Computed values

r2SCAN gives SrLaTi2O5N in Pc a volume of 12.1 Å³/atom. phonons alone in PBEsol, at 300 K, with spin-orbit coupling gives rhombohedral Pt$_{6}$SbAsTe$_{2}$ in R3m, rhombohedral a phonon-limited resistivity at 300 K, with spin-orbit coupling of 25.33 μΩ cm and a mean free path of electrons at 300 K, with spin-orbit coupling of 7.2 nm. r2SCAN predicts that ZnSc8Hf6N15 in C2/m has an energy of formation of -1.99 eV/atom. r2SCAN+rVV10 gives hexagonal ScZr$_{2}$N$_{3}$ in P6$_{3}$/mmc, hexagonal an energy of formation of -2.01 eV/atom. r2SCAN gives monoclinic GaGe$_{2}$Si$_{4}$As in C2/m, monoclinic a volume of 21.4 Å³/atom. r2SCAN predicts that a (101̄)-oriented surface of K₃Pb₅ThF₁₇ in P1 (remark: may be polar) has a surface energy of 0.51 J/m2. r2SCAN predicts that monoclinic Hf$_{5}$Zr$_{2}$N$_{2}$ (4 0 1) in C2/m, monoclinic has a work function of 3.65 eV. r2SCAN predicts that orthorhombic TiGaSi in Cmcm, orthorhombic has a volume of 15.0 Å³/atom. HSE06 predicts that Cs4Hg3ZnIn2Al2Te12 in C2/c has a calculated least direct gap of 2.00 eV. r2SCANh, of the electrons alone, at long wavelengths predicts that rhombohedral zinc tantalate in R3, rhombohedral has a birefringence of 0.018 and a refractive index of 2.157. Boltzmann equation in r2SCAN predicts that orthorhombic RaIn$_{4}$Se$_{7}$ in Pmn2$_{1}$, orthorhombic (temperature: 300) has a mean lattice thermal conductivity at 300 K by the Boltzmann equation in r2SCAN of 0.39 W/(m K), a lattice thermal conductivity in its worst direction at 300 K by the Boltzmann equation in r2SCAN of 0.31 W/(m K), a ratio of the best direction's lattice thermal conductivity to the worst's at 300 K by the Boltzmann equation in r2SCAN of 1.41, a mean width of the phonons, as a share of their frequency, in r2SCAN at 300 K of 3.7 % and a share of the lattice thermal conductivity that is tunnelling between modes in r2SCAN at 300 K of 32 %. r2SCAN gives Ac2BeO4 in P21/c a static permittivity of 35.5. r2SCAN predicts that rhombohedral GdAlSiO in R$\bar{3}$m, rhombohedral has a bulk modulus of 96 GPa. r2SCAN gives orthorhombic NaMg$_{2}$AlSe$_{4}$ (1 0 0) in Pmn2$_{1}$, orthorhombic a surface energy of 0.48 J/m2. phonons at Γ and the response to a field (r2SCAN+rVV10) predicts that monoclinic Mg$_{2}$Sn$_{2}$AsP$_{3}$ in C2, monoclinic has a static permittivity, as AMSET was given it of 10.9 and a polar phonon's effective energy of 40 meV. r2SCAN gives alpha-LiAlO2 in R-3m (remark: without LO-TO splitting) a top optical phonon of 734 cm-1. r2SCAN gives BaSiF6 in R-3m a density of 4.44 g/cm³ and a cohesive energy of 5.34 eV/atom. When BaSiF6 (R-3m) is measured, the density is 4.279 g/cm³. r2SCAN predicts that monoclinic Ti$_{2}$NbC$_{2}$ in C2/c, monoclinic has a bulk modulus of 194 GPa. HSE06 gives tetragonal Fe$_{2}$Ga$_{3}$N$_{5}$ in I$\bar{4}$m2, tetragonal a calculated band gap of 2.25 eV. r2SCAN+U predicts that GaVO4 in P3121 has a net moment of 0.00 μB/atom. r2SCAN gives tetragonal Cs$_{4}$MgBi$_{2}$ in I4/mcm, tetragonal an energy of formation of -0.46 eV/atom. r2SCAN predicts that MoTeO6 in R-3 has a volume of 12.1 Å³/atom. r2SCAN+U gives monoclinic Lu$_{3}$BiMo$_{2}$O$_{12}$ in P2/c, monoclinic a volume of 12.3 Å³/atom. r2SCAN predicts that FeBe3Al2 in P63/mmc has a density of 3.59 g/cm³, an energy above competing phases of 92 meV/atom, a cohesive energy of 3.98 eV/atom and a states at Fermi level of 0.10 per eV per atom. r2SCAN, from the optical spectrum gives rhombohedral CaY$_{3}$Sc$_{4}$Te$_{8}$ in R$\bar{3}$m, rhombohedral a plasma energy of the free electrons of 4.05 eV. r2SCAN predicts that Au3InO6 in R-3m has a bulk modulus of 36 GPa. r2SCAN+U predicts that monoclinic Bi$_{3}$Co$_{2}$NbO$_{9}$ in P2$_{1}$/c, monoclinic has a net moment of 0.00 μB/atom. r2SCAN+rVV10 gives orthorhombic InAl$_{3}$As$_{4}$ (1 0 0) in Pmn2$_{1}$, orthorhombic a surface energy of 0.82 J/m2. HSE06 gives tetragonal Ba$_{2}$IrH$_{5}$ in P4/nmm, tetragonal a calculated band gap of 0.79 eV. Meep, on r2SCAN gives MnCoP4 in P21212 a wire-grid extinction ratio at 365 nm of 52.4 dB and a wire-grid transmittance at 365 nm of 54 %. AMSET without the carriers' screening of phonons (r2SCAN's bands fitted to HSE06's, with spin-orbit coupling) gives cubic ZnCo$_{2}$Se$_{4}$ in Fd$\bar{3}$m, cubic (temperature: 600, bands: hse06, carriers: electrons, doping: 19) a rate at which polar phonons scatter electrons in the pure crystal at 600 K of 11.6 per ps and a Seebeck coefficient with 10¹⁹ electrons per cm³ at 600 K by AMSET of -536 μV/K. r2SCAN predicts that rhombohedral ScTiNbB$_{6}$ in R3m, rhombohedral has a phonon-limited resistivity at 300 K of 8.1 μΩ cm.